Computed values

AM05 run on Ta4Ni (I4/m, No. 87) finished: density of states within about 0.2 eV of the Fermi level = 1.090 states/eV per atom
DFT (PBEsol) run on MgLaNi4 (F-43m, No. 216), -3% (001) biaxial strain finished: density of states within about 0.2 eV of the Fermi level = 0.959 states/eV per atom, energy relative to the unstrained cell = 14.09 meV/atom, mean in-plane stress, positive in tension = -5.302 GPa